{"formula": "monoclinic ZrO₂", "case": "Cu_{Zr} defect, charge -2, spin 1/2, about C1 symmetry, nucleus: O with 1 Cu at 1.96 Å and 3 Zr at 2.13 to 2.25 Å, 1.96 Å from the atom with the most spin", "xc": "HSE06", "atomic p spin population ρp (PAW sphere) [electrons]": 0.038}
{"formula": "beta-Si₃N₄", "case": "V_{N}-Al_{Si} complex, charge -1, spin 1/2, on the N site with 3 Si at a mean 1.73 Å, about Cs symmetry, nucleus: N with 3 Si at 1.72 to 1.75 Å, 4.55 Å from the atom with the most spin", "xc": "HSE06", "atomic p spin population ρp (PAW sphere) [electrons]": 0.052}
{"formula": "alpha-quartz SiO₂", "sg": "P3₂21, #154", "case": "Oᵢ-Ge_{Si} complex, charge +1, spin 1/2, about C1 symmetry, nucleus: O with 1 Si at 1.64 Å and 1 Ge at 1.70 Å, 2.63 Å from the atom with the most spin", "xc": "HSE06", "atomic p spin population ρp (PAW sphere) [electrons]": 0.021}
{"formula": "ordered Hf₀.₅Zr₀.₅O₂", "sg": "Pc, #7", "case": "V_{O}-Al_{Zr} complex, polar orthorhombic phase, Hf and Zr in alternate (001) planes, charge +2, spin 1/2, on the O site with 2 Hf and 2 Zr at a mean 2.19 Å, about C1 symmetry, nucleus: O with 1 Al at 1.98 Å, 1 Zr at 2.04 Å and 1 Hf at 2.14 Å, 2.41 Å from the atom with the most spin", "xc": "HSE06", "atomic p spin population ρp (PAW sphere) [electrons]": 0.127}